Simulation summary

formula  space group  case  theory  result
CaMgZn₂O₄  Pmn2₁  -  r2SCAN  volume 13.0 Å³/atom
zinc-blende InP  F-43m  -  an optimally tuned hybrid (PBE-based)  tuned share of exact exchange at short range 22.0 %; spread of the Wannier function that it's tuned on 3.80 Å²
Sr₂Sn₂V₄WMoO₂₂  P1  -  r²SCAN, static, by perturbation theory  largest static d for like polarisations 6.98 pm/V; powder-averaged static d 4.71 pm/V
Dy₁₂Pb₃SnB₄  Im-3m  (4 1 1) facet  r2SCAN  surface energy 1.37 J/m2
PtHgZn  I4mm  -  r²SCAN+rVV10  spin polarisation of the current, negative for the minority spin 0.00 %; root-mean-square Fermi velocity 8.77 10⁵ m/s; lowest plasma frequency of any direction 6.31 eV; resistivity times mean free path 10.5 10⁻¹⁶ Ω m²; resistivity times mean free path, along the best axis 9.6 10⁻¹⁶ Ω m²; resistivity times mean free path, along the worst axis 11.0 10⁻¹⁶ Ω m²
CuGaSi₂As₄  I-4  -  r²SCAN+rVV10  shear modulus 51 GPa; Young's modulus 128 GPa
Ba₂PrAsS₂  I4/mmm  -  r²SCAN+rVV10 with independent particles and HSE06's gap  spread of the onset of absorption between polarisations 1.15 eV; electronic permittivity by independent particles 9.12; limiting solar efficiency of a film 500 nm thick 14.4 %; absorption coefficient at 589 nm 12.55 per μm
Hf₄Si₃AsTe₄  P-42m  -  PBEsol  bulk modulus 52 GPa